DFT results

Task: estimate the DFT (PBEsol) result for CrPt (P4/mmm).
Answer: atomic volume 13 Å3/atom

Q: What does DFT (PBEsol) give for AlAgPtRh (F4̄3m, #216)?
A: The atomic volume is 15 Å3/atom.

Q: What does DFT (r2SCAN) give for In₄Al₈Fe₉ (P1, #1) (+1.5% (100) biaxial strain)?
A: The atomic volume is 15 Å3/atom.

Task: estimate the rSCAN result for La₂MgPbO₅ (Immm, #71).
Answer: atomic volume 15 Å3/atom